Simulation summary

Within PBEsol on HSE06 geometries, Cu on Hf's site in HfZrO4 (Pc) (polar orthorhombic phase, Hf and Zr in alternate (001) planes, charge +1, spin 2, about C1 symmetry, nucleus: Zr with 7 O at 2.04 to 2.30 Å, 3.62 Å from the atom with the most spin) (remark: this charge is never the stable one; a lower, rearranged state exists; not a gapped ground state in this method) is found to have a Voronoi spin population of the atom of 0.005 electrons.
Within PBEsol on HSE06 geometries, the N self-interstitial in beta-Si3N4 (charge -2, spin 1/2, about C1 symmetry, nucleus: Si with 5 N at 1.75 to 1.89 Å, 1.83 Å from the atom with the most spin) (remark: this charge is never the stable one) is found to have a Voronoi spin population of the atom of 0.008 electrons.
Within HSE06, Se on Si's site next to a vacancy of Si in diamond cubic Si (Fd-3m) (charge -1, spin 1/2, about Cs symmetry, nucleus: Se with 3 Si at 2.43 Å, part of the defect, 3.61 Å from the atom with the most spin) (remark: sensitive to the k-mesh) is found to have a Voronoi spin population of the atom of 0.010 electrons, a net p-electron spin within the atom's projector augmented-wave sphere of -0.001 electrons and a d-orbital spin population in the atom's PAW sphere of 0.001 electrons.
Interstitial Mo in monoclinic HfO2 (P2_1/c, #14) (charge -3, spin 1/2, about C1 symmetry, nucleus: Hf with 7 O at 2.04 to 2.25 Å, 4.4 Å from the atom with the most spin) was studied in r2SCAN on HSE06 geometries (remark: this charge is never the stable one), where its Voronoi spin population of the atom equals 0.010 electrons.
A pair made of a vacant Si site and As substituting for Si in quartz (SiO2) (P3_221, #154) (charge 0, spin 1/2, about C1 symmetry, nucleus: Si with 4 O at 1.60 to 1.61 Å, 4.13 Å from the atom with the most spin) was studied in r2SCAN on HSE06 geometries, where its Voronoi spin population of the atom equals 0.000 electrons.
A pair made of interstitial H and the C self-interstitial in 4H-SiC (4H polytype, charge 0, spin 1/2, about Cs symmetry, nucleus: Si with 4 C at 1.77 to 1.89 Å, 1.77 Å from the atom with the most spin) was studied in DD-PBE0 on HSE06 geometries, where its Voronoi spin population of the atom equals 0.010 electrons.
A vacant N site in sinoite (Si2N2O) (charge -2, spin 1/2, about C1 symmetry, nucleus: Si with 1 O at 1.63 Å and 3 N at 1.72 to 1.74 Å, 5.13 Å from the atom with the most spin) was studied in HSE06, where its Voronoi spin population of the atom equals 0.011 electrons, its s-orbital spin population in the atom's PAW sphere equals 0.004 electrons and its net p-electron spin within the atom's projector augmented-wave sphere equals 0.005 electrons.
Interstitial W in corundum (Al2O3) (charge +1, spin 1/2, about Ci symmetry, nucleus: Al with 6 O at 1.83 to 1.98 Å, 3.69 Å from the atom with the most spin, mean of 2 alike) was studied in HSE06, where its Voronoi spin population of the atom equals 0.001 electrons.
Ti substituting for Zr in monoclinic ZrO2 (charge +1, spin 1/2, about C1 symmetry, nucleus: Zr with 7 O at 2.04 to 2.26 Å, 2.26 Å from the atom with the most spin) was studied in DD-PBE0 on HSE06 geometries (remark: a lower, rearranged state exists), where its Voronoi spin population of the atom equals -0.011 electrons.
A pair made of interstitial H and a vacant As site in zinc blende GaAs (F-43m, #216) (charge -1, spin 1/2, about C1 symmetry, nucleus: Ga with 4 As at 2.45 to 2.46 Å, 4.13 Å from the atom with the most spin) was studied in HSE06 (remark: this charge is never the stable one), where its Voronoi spin population of the atom equals 0.028 electrons, its s-orbital spin population in the atom's PAW sphere equals 0.009 electrons, its net p-electron spin within the atom's projector augmented-wave sphere equals 0.013 electrons and its d-orbital spin population in the atom's PAW sphere equals 0.003 electrons.
Within r2SCAN on HSE06 geometries, a vacancy of O in HfSiO4 (I41/amd) (charge -1, spin 1/2, about Cs symmetry, nucleus: O with 1 Si at 1.69 Å and 2 Hf at 2.09 to 2.23 Å, 3.94 Å from the atom with the most spin, mean of 2 alike) (remark: this charge is never the stable one) is found to have a Voronoi spin population of the atom of 0.011 electrons.
Within r2SCAN on HSE06 geometries, a pair made of a vacant Ga site and Sn substituting for In in InGaZnO4 (indium gallium zinc oxide) (P2/m, #10) (Ga and Zn ordered in rows, charge -1, spin 1/2, on the In site with 6 O at a mean 2.19 Å, about C1 symmetry, nucleus: Zn with 4 O at 1.94 to 2.00 Å, 1.97 Å from the atom with the most spin) is found to have a Voronoi spin population of the atom of 0.016 electrons.
A vacant Si site in zinc blende Si0.5Ge0.5 (an ordered alloy, charge -2, spin 1, about C3v symmetry, nucleus: Ge with 4 Si at 2.40 to 2.42 Å, 4.12 Å from the atom with the most spin, mean of 6 alike) was studied in HSE06 (remark: the ground state is unsure), where its Voronoi spin population of the atom equals 0.031 electrons, its s-orbital spin population in the atom's PAW sphere equals 0.003 electrons, its net p-electron spin within the atom's projector augmented-wave sphere equals 0.017 electrons and its d-orbital spin population in the atom's PAW sphere equals 0.001 electrons.
Within r2SCAN on HSE06 geometries, Al on Ti's site in rutile TiO2 (P42/mnm) (charge +1, spin 1, about Cs symmetry, nucleus: Al with 6 O at 1.87 to 1.95 Å, part of the defect, 1.95 Å from the atom with the most spin) is found to have a Voronoi spin population of the atom of -0.014 electrons.
A pair made of the C self-interstitial and the C self-interstitial in diamond (C) (charge +1, spin 1/2, about C2h symmetry, nucleus: C with 4 C at 1.55 to 1.65 Å, 2.4 Å from the atom with the most spin, mean of 2 alike) was studied in r2SCAN on HSE06 geometries, where its Voronoi spin population of the atom equals 0.015 electrons.